Simulation summary

crystal, symmetry, system, functional, remark, electron band mass [m_0]
CsAsCl6, F-43m, -, DFT-PBEsol, -, 0.72
ordered Mg0.5Cd0.5Se, Amm2, keeping the MgCdTe2 lattice, DFT (LDA), -, 0.16
SrSnN2O8, C2/m, -, vdW-DF, -, 0.73
AlTaO4, P1, -, DFT-PBEsol, doubtful, 1.91
Li4ZrS4, I-42m, -, DFT-HSE06, -, 0.71
ZrP2O6Cl2, P-3m1, -, DFT (LDA), doubtful, 1.18
Sr10N4SeS3, P1, under biaxial strain of -2% in the (010) plane, r2SCAN+D3(BJ), -, 0.32
ordered Cd0.8Mg0.2Se, I-4, -, DFT-HSE06, -, 0.14
dolomite (CaMgC2O6), -, -, DFT-r2SCAN, doubtful: two programs disagree under PBEsol, 1.66
post-perovskite MgGeO3, -, under biaxial strain of -0.5% in the (001) plane, LAK, -, 0.31
GeAsSe, Pnna, -, r2SCAN+rVV10, -, 0.43
KRhSe2, R-3m, -2% uniaxial strain along [0001], DFT-r2SCAN, -, 0.34
C2H2N2Se, Pnma, -, r2SCAN-L, -, 1.73
Pb2BiTaO6, C2/m, -, SCAN, -, 0.45
CsZnCoH6, P312, under an applied pressure of 3 GPa, DFT-PBEsol, -, 0.80
C6H4F8N2O6, P-1, "+1.6% (100) biaxial strain, out-of-plane dimension fixed", HISS, doubtful, 8.21
K2CaHfSe4, P2/m, -, DFT-r2SCAN, -, 0.54
Sc6YGaN8, C2, -, rSCAN, doubtful, 0.29
Li4Cl2IBr, I-4, -, DFT-PBEsol, -, 0.45
Pb3Mg3SSe5, P3m1, -, DFT-PBEsol, -, 0.31
KScS2, P63/mmc, -, LMBJ, -, 0.98
CsIO3, R3m, "-2.4% biaxial strain in the (0001) plane, other dimensions held", DFT-PBEsol, doubtful: two programs disagree under PBEsol, 0.45
C5H4Br2OS2, C2/c, under an applied pressure of 4 GPa, rVV10, -, 0.84
Pb2Sn2HgS5, Cm, under biaxial strain of +1% in the (001) plane, DFT-r2SCAN, -, 0.33
CsRbCdFeH6, P3m1, keeping the CsRbMgFeH6 lattice, DFT-PBEsol, doubtful, 1.80
thiogallate-type CdAl2S4, -, -, GLLB-SC, -, 0.30
Na3AlF6, I4/mmm, -, TASK, -, 0.68
C7H8N4Te, P21, "-3% (010) biaxial strain, out-of-plane dimension fixed", r2SCAN+D3(BJ), doubtful, 3.84
Li4H16As3PC4O12, P1, -, HSE06+D3(BJ), doubtful: the cell isn't fully relaxed, 0.57
Fr2Sb3, Fmmm, -, DFT-PBEsol, doubtful: the gap is so narrow that the bands may be inverted, 0.48
Sn3Br4I2, P-3m1, -, DFT-r2SCAN, -, 0.54
NaLiZnO2, P3m1, -, vdW-DF, -, 0.29